First-principles data

α2-GaTi₃, (0001) biaxial strain, ε = -1.5%
functional: r2SCAN
lowest optical-branch frequency at the BZ center (negative for an imaginary mode): 147.1 1/cm

orthorhombic SnHfO₄ [Cmmm], uniaxial strain ∥ [010]: -1.5%
functional: PBE
lowest optical-branch frequency at the BZ center (negative for an imaginary mode): 113.5 1/cm

tetragonal ZnCuMn₂ [P4/mmm]
functional: PET-OMat-S (machine-learned potential)
remark: not the ground state
lowest optical-branch frequency at the BZ center (negative for an imaginary mode): 152.6 1/cm

cubic GaScO₃ [Pm-3m]
functional: PBEsol
lowest optical-branch frequency at the BZ center (negative for an imaginary mode): -260.4 1/cm